1. dissociation of adsorbed HI into adsorbed H and I on Ir(111) with 7.8 preadsorbed CO per nm², A = 1.03 nm²: optB88-vdW//rev-vdW-DF2 (remark: the same calculation in rev-vdW-DF2 missed its lab check on clean surfaces' barriers; the layer rearranges into a higher form than its reference, and a lower one may exist; an adsorbed state may be short-lived; the saddle is mainly another motion than the bond's breaking) transition-state energy relative to the adsorbed reactant 0.10 eV
2. Mo(CH₂CHCHCH₂)₂* fragmentation step giving Mo(CH₂CHCHCH₂)* + CH₂CHCHCH₂* on an Mo(110) slab: RPBE//rev-vdW-DF2 (remark: the barrier may be too low, as DFT didn't follow the whole path; the barrier may be far too high, as the path may not begin at the reactant's lowest pose) transition-state energy relative to the adsorbed reactant 0.75 eV
3. reaction Rh(acac)(cod)* → Rh(cyclo[CH2CH2CHCHCH2CHCHCH])(acac)* + H* on Rh(111) precovered with 23.5 B per nm², 1.57 nm² cell, acac: acetylacetonate, cod: 1,5-cyclooctadiene: rev-vdW-DF2 (remark: this method missed its lab check on clean surfaces' barriers; the surface itself rearranges; an adsorbed state may be short-lived; the layer has a lower arrangement that the search missed; the search may have missed a lower arrangement of the layer) transition-state energy relative to the adsorbed reactant 1.79 eV
4. cleavage of fluorine from surface-bound AlH₂F, with AlH₂ and F both staying adsorbed, on Ni₂Al₃(101̄1) terminated by aluminum: rev-vdW-DF2 (remark: this method missed its lab check) transition-state energy relative to the adsorbed reactant 0.40 eV, TS energy vs. gas-phase reactant -1.88 eV
5. reaction NiCp(NO)* → Ni(cyclo[CCHCHCHCH])(NO)* + H* on Al/Ni-terminated NiAl(110) precovered with 3.0 (Cp) per nm², A = 1.64 nm²: r2SCAN+rVV10//rev-vdW-DF2 (remark: the same calculation in rev-vdW-DF2 missed its lab check on clean surfaces' barriers) transition-state energy relative to the adsorbed reactant 1.90 eV
6. the reaction SiCl2I2* → SiCl2I* + I* on Ni/Si-terminated NiSi(010) (axes b < a < c): optB88-vdW//rev-vdW-DF2 (remark: the same calculation in rev-vdW-DF2 missed its lab check) transition-state energy relative to the adsorbed reactant 0.17 eV, TS energy vs. gas-phase reactant -0.72 eV
7. reaction Ru(acac)2(CO)2* → Ru(acac)2(CO)* + CO* on Ru(10-11), acac: acetylacetonate: RPBE//rev-vdW-DF2 transition-state energy relative to the adsorbed reactant 0.06 eV, TS energy vs. gas-phase reactant -0.16 eV
8. the reaction Mo(PF3)6* → Mo(PF3)5* + PF3* on Si-terminated Mo5Si3(110): optB88-vdW//rev-vdW-DF2 (remark: the same calculation in rev-vdW-DF2 missed its lab check) transition-state energy relative to the adsorbed reactant 1.23 eV, TS energy vs. gas-phase reactant 0.55 eV